Simulation summary

1. Au1 Pt1 Zn1 Zr1 [F-43m]: r2SCAN Zr 4d PDOS per atom integrated over occupied states 3.2, occupied Zr 4d band center relative to the Fermi level -3.11 eV, Pt 5d PDOS per atom integrated over occupied states 9.1, occupied Pt 5d band center relative to the Fermi level -3.51 eV, Au 5d PDOS per atom integrated over occupied states 9.6, occupied Au 5d band center relative to the Fermi level -5.36 eV
2. Ag1 Al3 La12 [P4/mmm]: r2SCAN ratio of absorption cross-section to particle volume for a small sphere suspended in water at wavelengths of 400 to 700 nm 15 μm²/μm³, ratio of absorption cross-section to particle volume for a small sphere suspended in water at wavelengths of 700 to 1350 nm 3.7 μm²/μm³
3. TaWZn4 [F-43m]: r2SCAN N(EF) with SOC 0.33 per eV per atom, spin-orbit-corrected cohesive energy E_coh 3.56 eV/atom
4. Ca2Rh2Ga3 [C2/m]: r2SCAN ε″ (interband, 0.5 eV) 65, ε″ (interband, 0.75 eV) 44, ε″ (interband, 1 eV) 31, ε″ (interband, 1.25 eV) 28, ε″ (interband, 1.5 eV) 18, ε″ (interband, 2 eV) 11